the gas-phase dissociative electron attachment e⁻ + SnEt3Cl → SnEt2Cl⁻ + C2H5 | r²SCAN-D4//ωB97X-D3(BJ) (remark: not checked against measurements) | thermochemical onset at 0 K: 0.21 eV
surface-bound NH3 on the (211) facet of rhodium, in-plane cell area 1.07 nm² | RPBE//rev-vdW-DF2 | ΔE_ads per adsorbate (mean, 0.9 nm^-2, negative = exothermic): -0.71 eV | ΔE_ads per adsorbate (mean, 3.7 nm^-2, negative = exothermic): -0.46 eV | ΔE_ads per adsorbate (mean, 5.6 nm^-2, negative = exothermic): -0.32 eV | ΔE_ads per adsorbate (mean, 7.5 nm^-2, negative = exothermic): -0.12 eV